Crystal & Symmetry & Theory & Remark & E_mix (ref. SnTaNbO6 and SnTaNbS6, both Cm) [meV atom⁻¹] \\
\hline
SnTaNbSO5 & Cm & PBEsol & doubtful: the cell and its end members may not have kept one structure & 21.20 \\